Simulation summary

* ZrCuF₆ in I4/m: PBEsol+DMFT largest lasting magnetic moment of any d shell in the paramagnetic regime 0.960 Bohr magnetons, largest instantaneous d-electron local moment 0.982 Bohr magnetons
* AuRuTaMg in F-43m: PBEsol+DMFT largest lasting magnetic moment of any d shell in the paramagnetic regime 0.192 Bohr magnetons, largest instantaneous d-electron local moment 1.456 Bohr magnetons, m*/m_band 1.119
* Mo₄TaZr in Cmmm: PBEsol+DMFT largest lasting magnetic moment of any d shell in the paramagnetic regime 0.075 Bohr magnetons, largest instantaneous d-electron local moment 1.749 Bohr magnetons, m*/m_band 1.062
* SnFeY₃ in Pm-3m: PBEsol+DMFT largest lasting magnetic moment of any d shell in the paramagnetic regime 0.164 Bohr magnetons, largest instantaneous d-electron local moment 1.640 Bohr magnetons, m*/m_band 1.076
* ScVO3 in Pnma, +0.5% uniaxial strain along [010]: PBEsol+DMFT largest lasting magnetic moment of any d shell in the paramagnetic regime 1.909 Bohr magnetons, largest instantaneous d-electron local moment 2.135 Bohr magnetons
* Mn3FeB3C in Pm, +0.8% biaxial strain in the (001) plane: PBEsol+DMFT largest lasting magnetic moment of any d shell in the paramagnetic regime 1.139 Bohr magnetons, largest instantaneous d-electron local moment 2.191 Bohr magnetons, m*/m_band 2.442
* Zn₂Cu₄MnMg in P4/mmm: PBEsol+DMFT largest lasting magnetic moment of any d shell in the paramagnetic regime 3.312 Bohr magnetons, largest instantaneous d-electron local moment 3.470 Bohr magnetons
* Sn₂Mn₂Sm in I4/mmm: PBEsol+DMFT (remark: not the ground state) largest lasting magnetic moment of any d shell in the paramagnetic regime 3.342 Bohr magnetons, largest instantaneous d-electron local moment 3.528 Bohr magnetons
* PdCo₂CrN in P4/mmm, +1.6% uniaxial strain parallel to [001]: PBEsol+DMFT largest lasting magnetic moment of any d shell in the paramagnetic regime 3.281 Bohr magnetons, largest instantaneous d-electron local moment 3.575 Bohr magnetons
* SnPtNi6 in P4/mmm: PBEsol+DMFT largest lasting magnetic moment of any d shell in the paramagnetic regime 0.361 Bohr magnetons, largest instantaneous d-electron local moment 1.059 Bohr magnetons, m*/m_band 1.928
* Fe3Pb in P4mm: PBEsol+DMFT (remark: not the ground state) largest lasting magnetic moment of any d shell in the paramagnetic regime 2.264 Bohr magnetons, largest instantaneous d-electron local moment 2.575 Bohr magnetons
* Pb₂AuNi₉ in P4/mmm: PBEsol+DMFT largest lasting magnetic moment of any d shell in the paramagnetic regime 0.367 Bohr magnetons, largest instantaneous d-electron local moment 1.030 Bohr magnetons, m*/m_band 2.009
* MoMnOsZn in F-43m: PBEsol+DMFT largest lasting magnetic moment of any d shell in the paramagnetic regime 1.609 Bohr magnetons, largest instantaneous d-electron local moment 2.524 Bohr magnetons, m*/m_band 2.457
* RhCaC in P4₂/mmc: PBEsol+DMFT largest lasting magnetic moment of any d shell in the paramagnetic regime 0.047 Bohr magnetons, largest instantaneous d-electron local moment 1.144 Bohr magnetons, m*/m_band 1.042
* GaZnMn₂ in P4/mmm: PBEsol+DMFT largest lasting magnetic moment of any d shell in the paramagnetic regime 2.714 Bohr magnetons, largest instantaneous d-electron local moment 3.071 Bohr magnetons
* Co₃P in I-4, keeping the Mn₃P lattice: PBEsol+DMFT largest lasting magnetic moment of any d shell in the paramagnetic regime 0.664 Bohr magnetons, largest instantaneous d-electron local moment 1.548 Bohr magnetons, m*/m_band 1.866